Computed values

[r²SCAN] Bi3O2(PO4)2 in P-1: average QTAIM atomic volume of Bi = 17.7 Å^3, average QTAIM atomic volume of P = 2.8 Å^3, average QTAIM atomic volume of O = 14.7 Å^3
[r2SCAN+rVV10] Rb2CuCrS4 in Fddd: average QTAIM atomic volume of Rb = 27.3 Å^3, average QTAIM atomic volume of Cu = 13.2 Å^3, average QTAIM atomic volume of Cr = 9.9 Å^3, average QTAIM atomic volume of S = 31.7 Å^3